First-principles data

According to RPBE + harmonic transition-state theory on rescaled r2SCAN geometries and vibrations, diffusion of interstitial oxygen in VSi2 (P6_222) (along the fastest axis, which lies in the (001) plane, O2 pressure of 1 bar, dilute-solution approximation, ignoring compound phases) (remark: not checked against measurements; a lower path may have been missed) has a log10 P (permeability in atoms/m/s, T = 100 °C) of 5.0, a log10 P (permeability in atoms/m/s, T = 400 °C) of 10.4 and a log10 P (permeability in atoms/m/s, T = 800 °C) of 13.0.

At the RPBE + harmonic transition-state theory on rescaled r2SCAN geometries and vibrations level, diffusion of interstitial nitrogen in NiSi2 (Fm-3m) (N2 pressure of 1 bar, dilute limit assumed, compound phases excluded) (remark: not checked against measurements) shows a log10 P (permeability in atoms/m/s, T = 100 °C) of -9.1, a log10 P (permeability in atoms/m/s, T = 400 °C) of 3.2 and a log10 P (permeability in atoms/m/s, T = 800 °C) of 8.9.

At the r2SCAN+rVV10 + harmonic transition-state theory on rescaled r2SCAN geometries and vibrations level, diffusion of interstitial fluorine in Re (P6_3/mmc) (fastest diffusion direction [001], 1 bar F2, dilute limit assumed, compound formation neglected) (remark: not checked against measurements; reaching this path from the most stable site may cost more) shows a log10 P (permeability in atoms/m/s, T = 100 °C) of -19.0, a log10 P (permeability in atoms/m/s, T = 400 °C) of -2.7 and a log10 P (permeability in atoms/m/s, T = 800 °C) of 4.9.

According to PBEsol + harmonic transition-state theory on rescaled r2SCAN geometries and vibrations, diffusion of interstitial hydrogen in Ti3SiC2 (P6_3/mmc) (over-barrier hopping only, fastest axis, (001) in-plane, in H2 at 1 bar, treated as a dilute solid solution with no compound precipitating) (remark: not checked against measurements) has a log10 P (permeability in atoms/m/s, T = 100 °C) of 11.7, a log10 P (permeability in atoms/m/s, T = 400 °C) of 14.9 and a log10 P (permeability in atoms/m/s, T = 800 °C) of 16.5.